DFT results

Q: What does PBE0-D3(BJ)//ωB97X-D3(BJ) give for the gas-phase DEA pathway from SnF4(PH3) to F plus a SnF3(PH3)⁻ ion consisting of weakly bound subunits (remark: not checked against measurements)?
A: The 0 K thermochemical threshold energy is 0.74 eV.